Crystal & Space group & Method & Result \\
\hline
Ti$_{4}$Mo$_{3}$Ni & Pmmm & r²SCAN & ⟨q$_{Bader}$⟩(Ti) 1.13 e; ⟨q$_{Bader}$⟩(Mo) -1.08 e; ⟨q$_{Bader}$⟩(Ni) -1.29 e \\
Sr$_{4}$AlMoO$_{8}$ & Cmmm & r2SCAN+U shifted to the HSE06 gap & n(0) 2.07; high-frequency dielectric constant ε$_{∞}$ 4.30; refractive index n (λ = 589 nm) 2.18; optical anisotropy Δn in the long-wavelength limit 0.055; birefringence at 589 nm 0.109; direct optical absorption onset E$_{onset}$ at 1 μm⁻¹ 2.25 eV \\